First-principles data

hydroxylated α-Al2O3(0001) (15.3 bridging OH/nm²), band of the Al-O stretch of OH bonded to two Al (mixed with the motion of the slab's own bonds; one mode per cell) at the reacting site before the step O-HfCl3* + H2O → O-HfCl2(OH)* + HCl (earlier: HfCl4 binds at O-H and loses Cl as HCl), 1.4 nm² cell by PBEsol (remark: such values missed their lab check in r2SCAN+rVV10; less sure, as it couples to atoms that were held) -> harmonic wavenumber 674 cm-1
clean Si(001)-2×1, band of the antisymmetric Si-H stretch of SiH2 bonded to two Ge (one mode per cell) at the reacting site after the step SiH2(g) → SiH2* (at the two atoms of one dimer (bare Ge and bare Ge)), 2.4 nm² cell by r²SCAN+rVV10 (remark: the product may have lower forms) -> harmonic wavenumber 2236 cm-1, anharmonic wavenumber (Morse estimate) 2158 cm-1, harmonic wavenumber with D in place of H 1619 cm-1
Ge(001)(2×1)-H, band of the scissor of GeH2 bonded to two Ge (2 modes per cell) at the reacting site before the step H* + H* → H2(g) (with both atoms from the first of two neighbouring top atoms that aren't dimerised (GeH-H and GeH-H); each site atom also has an outer H), 2.6 nm² cell by rev-vdW-DF2 -> harmonic wavenumber (intensity-weighted mean) 807 cm-1
InGaZnO4 (P2/m), Mg–Si defect pair (Mg_{Zn}–Si_{Ga}), Ga and Zn ordered in rows, charge +1, C1 symmetry, local vibrational mode: the highest of 4, mainly a stretch of O-Si by HSE06 at r²SCAN's lattice (remark: its lab check passed, but had no case like this) -> harmonic wavenumber 920 cm-1
amorphous SiO2 with 4.1 OH/nm², band of the antisymmetric Hf-Cl stretch of Cl bonded to Hf (one mode per cell) at the reacting site before the step O-H* + O-HfCl3* → (O)2HfCl2* + HCl (earlier: HfCl4 binds at O-H and loses Cl as HCl), 1.5 nm² cell by rev-vdW-DF2 (remark: such values missed their lab check in r2SCAN+rVV10; one small patch, and a learned potential made the glass; less sure, as it couples to atoms that were held) -> harmonic wavenumber 322 cm-1
gaseous SnF2I, name: difluoroiodotin by ωB97X-D3(BJ) -> harmonic wavenumber (mode 1 of 6 in ascending order) 94 cm-1, harmonic wavenumber (mode 2 of 6 in ascending order) 122 cm-1, harmonic wavenumber (mode 3 of 6 in ascending order) 174 cm-1, harmonic wavenumber (mode 4 of 6 in ascending order) 219 cm-1, harmonic wavenumber (mode 5 of 6 in ascending order) 618 cm-1, harmonic wavenumber (mode 6 of 6 in ascending order) 620 cm-1
GaAs, Sn–H defect pair (Sn_{Ga}–H_{i}), charge 0, C3v symmetry, local vibrational mode: the highest of 2, mainly a stretch of Sn-H by RPBE at r²SCAN's lattice -> harmonic wavenumber (64-site cell, one k-point) 1390 cm-1
c-In2O3, P substituting for In, charge +2, C2 symmetry, local vibrational mode: the 3rd highest of 4 by HSE06 at r²SCAN's lattice (remark: its lab check passed, but had no case like this) -> harmonic wavenumber 892 cm-1
gaseous N2H, name: diazenyl radical by ωB97X-D3(BJ) (remark: the neutral has a lower form) -> harmonic wavenumber (mode 1 of 3 in ascending order) 1121 cm-1, harmonic wavenumber (mode 2 of 3 in ascending order) 1929 cm-1, harmonic wavenumber (mode 3 of 3 in ascending order) 2922 cm-1
hydroxylated monoclinic HfO2(-111) slab carrying 2.3 bridging and 2.3 terminal OH groups per square nanometer, band of the torsion of OH bonded to Hf (one mode per cell) at the reacting site before the step O-H* + HfCl4 → O-HfCl3* + HCl, 1.3 nm² cell by r²SCAN+rVV10 (remark: such values missed their lab check in r2SCAN+rVV10) -> harmonic wavenumber 534 cm-1, harmonic wavenumber with D in place of H 403 cm-1
GaN, Si–H defect pair (Si_{Ga}–H_{i}), charge 0, Cs symmetry, local vibrational mode: the highest of 11, mainly a stretch of Si-H by PBEsol at r²SCAN's lattice -> harmonic wavenumber 1701 cm-1
4H-SiC (P63mc), interstitial N next to interstitial O, 4H polytype, charge +1, Cs symmetry, local vibrational mode: the highest of 5 found about its light atoms by r2SCAN -> harmonic wavenumber 1336 cm-1, harmonic wavenumber (¹⁵N in place of ¹⁴N at the defect's N) 1303 cm-1, harmonic wavenumber (¹⁸O in place of ¹⁶O at the defect's O) 1333 cm-1, harmonic wavenumber (¹³C in place of ¹²C at a C 1.44 Å from the defect's N) 1327 cm-1
HfZrO4 (Pc), Ga–H defect pair (Ga_{Hf}–H_{i}), polar orthorhombic phase, Hf and Zr in alternate (001) planes, charge 0, C1 symmetry, local vibrational mode: the highest of 2, mainly a stretch of O-H by HSE06 at r²SCAN's lattice -> harmonic wavenumber 3562 cm-1
pristine Mo(110), band of the scissor of CH2 bonded to C and S (one mode per cell) at the reacting site after the step EtSH → SEt* + H* (EtSH dissociates at a bond to H), 1.1 nm² cell by PBEsol (remark: such values missed their lab check in r2SCAN+rVV10; the product may have lower forms) -> harmonic wavenumber 1381 cm-1
gaseous WH2F⁻, quintet, anion of: fluorodihydridotungsten by ωB97X-D3(BJ) -> harmonic wavenumber (mode 1 of 6 in ascending order) 268 cm-1, harmonic wavenumber (mode 2 of 6 in ascending order) 300 cm-1, harmonic wavenumber (mode 3 of 6 in ascending order) 482 cm-1, harmonic wavenumber (mode 4 of 6 in ascending order) 640 cm-1, harmonic wavenumber (mode 5 of 6 in ascending order) 1656 cm-1, harmonic wavenumber (mode 6 of 6 in ascending order) 1722 cm-1
AlN(10-10) with 1 ML NH2 atop surface Al and 1 ML H atop surface N (one per site), band of the C-H stretch of CH3 bonded to N (the 3rd highest in wavenumber of 3 such; one mode per cell) at the reacting site after the step N-H* + Hf(NMe2)4 → N-Hf(NMe2)3* + HNMe2, 0.9 nm² cell by PBEsol (remark: the product may have lower forms) -> harmonic wavenumber 2843 cm-1
β-Si3N4(0001) with 6.0 NH2/nm² and 6.0 NH/nm², band of the scissor of NH2 bonded to Hf and Si (one mode per cell) at the reacting site after the step N-H* + Hf(NMe2)4 → N-Hf(NMe2)3* + HNMe2, 1.5 nm² cell by r²SCAN+rVV10 (remark: such values missed their lab check in r2SCAN+rVV10; the product may have lower forms) -> harmonic wavenumber 1575 cm-1, harmonic wavenumber with D in place of H 1167 cm-1
gaseous SiHF⁻, doublet, anion of: fluorosilylene by ωB97X-D3(BJ) -> harmonic wavenumber (mode 1 of 3 in ascending order) 662 cm-1, harmonic wavenumber (mode 2 of 3 in ascending order) 809 cm-1, harmonic wavenumber (mode 3 of 3 in ascending order) 1831 cm-1
gaseous SbHCl2⁺, doublet, rearranged, cation of: dichlorohydridoantimony by ωB97X-D3(BJ) -> harmonic wavenumber (mode 1 of 6 in ascending order) 51 cm-1, harmonic wavenumber (mode 2 of 6 in ascending order) 116 cm-1, harmonic wavenumber (mode 3 of 6 in ascending order) 211 cm-1, harmonic wavenumber (mode 4 of 6 in ascending order) 438 cm-1, harmonic wavenumber (mode 5 of 6 in ascending order) 537 cm-1, harmonic wavenumber (mode 6 of 6 in ascending order) 2905 cm-1